Calculated properties

With PBEsol, we obtain for Mg4SeTe3 (R3m) ((0001)-plane biaxial strain: -0.8%) a static k value of 8.
With PBEsol, we obtain for CsMg4P2As (P4/mmm) (remark: doubtful) a static k value of 14.
Calculations on the calcium aluminum titanium oxide CaAl2TiO6 (R3) with r2SCAN yield a static k value of 15.
With r2SCAN, we obtain for ScInSe2O6F2 (Pm) a static k value of 9.
With PBEsol, we obtain for Cs4Li4Te3Se (I4mm) a static k value of 9.
With PBEsol, we obtain for Ti4Pt4Ge3Si (Amm2) (remark: doubtful) a static k value of 24.
Calculations on delta-TaNO ((001)-plane biaxial strain: -0.75%) with PBEsol yield a static k value of 32.
Calculations on SrCuTeF (P4/nmm) (+1.2% uniaxial deformation along [100]) with PBEsol yield a static k value of 14.